We ran optB88-vdW//rev-vdW-DF2 on Mo(OH)* → Mo* + OH* on the Mo(110) surface (remark: the same calculation in rev-vdW-DF2 missed its lab check) and found that its Ea from the adsorbed reactant is 0.27 eV.

When the isolated neutral He–Si diatomic system (lowest electronic state found, head-on collision, by centre-of-mass energy) is calculated with scalar-relativistic r2SCAN (remark: not checked against measurements), the distance of closest approach at 1 eV is 1.537 Å, the distance of closest approach at 3 eV is 1.239 Å, the distance of closest approach at 10 eV is 0.972 Å, the distance of closest approach at 30 eV is 0.753 Å, the distance of closest approach at 100 eV is 0.522 Å and the distance of closest approach at 300 eV is 0.3162 Å.